DFT results

Formula, Space group, System, Method, Remark, Result
TaTi3Bi2P2, P3m1, -, DFT (LDA), -, average DOS within approximately ±0.2 eV of the Fermi level 0.414 states/eV per atom; isotropic shear modulus μ (Hill approximation) 75.97 GPa; isotropic Young's modulus in the Voigt–Reuss–Hill (VRH) scheme 190.7 GPa; C11 206.4 GPa; C12 85.06 GPa; C13 96.86 GPa
WTlF₆, "R3̄, #148", -, DFT-PBEsol, -, average DOS within approximately ±0.2 eV of the Fermi level 1.978 states/eV per atom; C11 1.74 GPa; C12 -0.81 GPa; C13 0.84 GPa; C33 3.74 GPa; C44 0.29 GPa
Ta4Co3Ni, Amm2, -, DFT-r2SCAN, -, average DOS within approximately ±0.2 eV of the Fermi level 0.827 states/eV per atom
CdScBi, "P4/nmm, #129", -, DFT (LDA), -, average DOS within approximately ±0.2 eV of the Fermi level 0.519 states/eV per atom
Y₃Ru₂In, "P4/mmm, #123", under uniaxial strain of +2% in the [100] direction, DFT-HSE06, -, "average DOS within approximately ±0.2 eV of the Fermi level 0.406 states/eV per atom; ΔE vs. the undeformed cell 3.274 meV atom⁻¹; uniaxial stress (+ tensile, − compressive) 2.699 GPa"
W₇Ge, "I4/mmm, #139", -, DFT-r2SCAN, -, average DOS within approximately ±0.2 eV of the Fermi level 0.495 states/eV per atom
TaTi2, Fd-3m, -, DFT-r2SCAN, -, average DOS within approximately ±0.2 eV of the Fermi level 1.346 states/eV per atom; spin polarization near the Fermi level -13.84 %; isotropic shear modulus μ (Hill approximation) 12.57 GPa; isotropic Young's modulus in the Voigt–Reuss–Hill (VRH) scheme 36.60 GPa; C11 182.7 GPa; C12 117.4 GPa
Hf4C3Se, Cmmm, -, DFT-r2SCAN, -, average DOS within approximately ±0.2 eV of the Fermi level 0.232 states/eV per atom; isotropic shear modulus μ (Hill approximation) 138.8 GPa; isotropic Young's modulus in the Voigt–Reuss–Hill (VRH) scheme 341.2 GPa; Poisson's ratio (Hill) 0.229; polycrystalline longitudinal elastic wave velocity vl 5.700 km s⁻¹; polycrystalline shear wave velocity 3.379 km s⁻¹
GeGa₂S₄, "I4̄m2, #119", -, DFT-r2SCAN, -, average DOS within approximately ±0.2 eV of the Fermi level 0.189 states/eV per atom
Pd₃C, "P6₃22, #182", -, vdW-DF2, -, average DOS within approximately ±0.2 eV of the Fermi level 0.460 states/eV per atom
BaCu4P2, R-3m, -2% biaxial strain in the (0001) plane, DFT-PBEsol, -, average DOS within approximately ±0.2 eV of the Fermi level 0.309 states/eV per atom; ΔE vs. the undeformed cell 9.540 meV atom⁻¹; ⟨σ∥⟩ (tension positive) -4.668 GPa
Ba₂IrAu, "R3m, #160", -, DFT (LDA), "doubtful: the average over energy may be far from the value at the Fermi level itself, and can even change the other way", average DOS within approximately ±0.2 eV of the Fermi level 0.725 states/eV per atom
V3FeN, Cmcm, -, r2SCAN+rVV10, -, average DOS within approximately ±0.2 eV of the Fermi level 0.932 states/eV per atom
ZrTaGa4, P6/mmm, -, WC, -, average DOS within approximately ±0.2 eV of the Fermi level 0.820 states/eV per atom
titanium diselenide, "P6₃mc, #186", P = 4 GPa, GAM, -, average DOS within approximately ±0.2 eV of the Fermi level 0.357 states/eV per atom
InBi2Se4, R-3m, -, rVV10, -, average DOS within approximately ±0.2 eV of the Fermi level 0.608 states/eV per atom; isotropic shear modulus μ (Hill approximation) 14.91 GPa; isotropic Young's modulus in the Voigt–Reuss–Hill (VRH) scheme 39.89 GPa; C11 66.70 GPa; C12 31.85 GPa; C13 31.68 GPa
PbSiGe₆, "I4̄, #82", -, DFT-r2SCAN, -, average DOS within approximately ±0.2 eV of the Fermi level 0.011 states/eV per atom
YNi₂Ga, "P6₃/mmc, #194", -4.5% biaxial strain parallel to (0001), DFT-HSE06, -, average DOS within approximately ±0.2 eV of the Fermi level 0.454 states/eV per atom
Sc6CSb, R-3, on the lattice of Ti6CSb, DFT-HSE06, -, average DOS within approximately ±0.2 eV of the Fermi level 0.523 states/eV per atom
YRu2GeSi, I4mm, -, DFT-r2SCAN, -, average DOS within approximately ±0.2 eV of the Fermi level 0.468 states/eV per atom
Zr₄Pd₅In, "P4/mmm, #123", "uniaxially strained by +2% along [110], zero transverse strain", vdW-DF2, -, average DOS within approximately ±0.2 eV of the Fermi level 1.029 states/eV per atom
Heusler FeCo₂Ge, "Fm3̄m, #225", -2% biaxial strain parallel to (110), DFT (LDA), "doubtful: the average over energy may be far from the value at the Fermi level itself, and can even change the other way", average DOS within approximately ±0.2 eV of the Fermi level 1.398 states/eV per atom
CrB-type scandium monosilicide, -, P = 8 GPa, DFT-HSE06, -, average DOS within approximately ±0.2 eV of the Fermi level 0.357 states/eV per atom; mean carrier speed at the Fermi energy 6.408 10⁵ m/s
CaLiGa₃, "I4̄m2, #119", under uniaxial strain of -3% in the [100] direction, DFT-r2SCAN, -, "average DOS within approximately ±0.2 eV of the Fermi level 0.339 states/eV per atom; ΔE vs. the undeformed cell 4.584 meV atom⁻¹; uniaxial stress (+ tensile, − compressive) -2.271 GPa"